DFT results

Cu2ZnGeS2Se2 [P1], on the lattice of Cu2ZnSnS2Se2 | r2SCAN | mean NN distance: 2.355 Å | mean distance d_avg of the 4 nearest atoms from the Ge site: 2.371 Å
Sn2InPd3 [P-6m2] | r2SCAN | a: 5.620 Å | unit-cell parameter c: 4.498 Å | ρ_calc: 9.065 g/cc | mean NN distance: 2.778 Å | minimum first-shell distance around Sn: 2.771 Å | longest center-to-vertex distance in the Sn coordination polyhedron: 2.810 Å
C16H14IN3Te2 [P1] | r2SCAN+rVV10 (remark: doubtful: the cell isn't fully relaxed) | electron effective mass m*: 3.23 m0
UAu2Si2 [P4/nmm] | PBEsol+SOC (remark: not the ground state) | total magnetic moment per atom: 0.44 μB per atom
Ni3PtFe [Cmcm] | EAM (force field) | average volume per atom: 11.5 Å3/atom
Zn2Be2STe3 [R3m] | PET-OMat-S (machine-learned potential) | wavenumber of the lowest-lying optical phonon at the Brillouin zone centre (negative if imaginary): 42.89 cm⁻¹
NbAgN2 [R-3m] | SCAN | calculated direct gap E_g,dir: 1.212 eV
GaAlSb2 [Pmm2] | HSE06 | calculated band gap: 1.26 eV
InScSr2Te4 [P2/m] | r2SCAN | ΔH_f: -1.42 eV atom⁻¹
SiGe [P-3m1] | GW (G0W0 from r2SCAN) | calculated band gap: 1.12 eV [experiment: Si0.5Ge0.5 (alloy, amorphous): optical gap = 1.43 eV (film, hydrogenated a-Si,Ge:H, about 50 at.% Ge, magnetron sputtered, Tauc plot)]
NiCoCl6 [R-3m] | rev-vdW-DF2 | ΔH_f: -0.70 eV atom⁻¹
C18H12N2Se2 [P-1], at 6 GPa | HSE06+D3(BJ) | density of states within about 0.4 eV of the Fermi energy: 0.045 states/eV per atom
NpSi3 [P4/mmm], (001) biaxial strain, ε_∥ = +2.4%, ε_⊥ = 0 | HSE06 | calculated band gap: 0.00 eV
Au6PtAg [I4/mmm] | HSE06 | density of states within about 0.2 eV of the Fermi energy: 0.234 states/eV per atom
Sn2Al2BaO8 [P-3] | r2SCAN | bulk modulus: 77 GPa
TiHf2Te6 [C2/m], -2% (100) biaxial strain | rev-vdW-DF2 | density of states within about 0.2 eV of the Fermi energy: 0.358 states/eV per atom | strain-induced change in total energy: 4.051 meV per atom | avg. in-plane stress (+ = tension): -1.139 GPa